First-principles data

| formula | space group | method | shear elastic modulus [GPa] | Young's modulus [GPa] |
|---|---|---|---|---|
| Li1 Mo3 N4 | No. 160 | r²SCAN | 131 | 332 |